Simulation summary

Crystal  Symmetry  Case  Method  Result
Co5Ga  C2/m  double counting: fixed, kelvin: 300  r2SCAN+DMFT at 300 K with a fixed double counting  magnetic-ion share of the DMFT DOS at the gap edge where that share is smaller (0 if gapless or if a wide band sets the gap) 0.00 %
BeGeAsP  Cc  (010) surface  r2SCAN+rVV10  surface formation energy 1.15 J/m2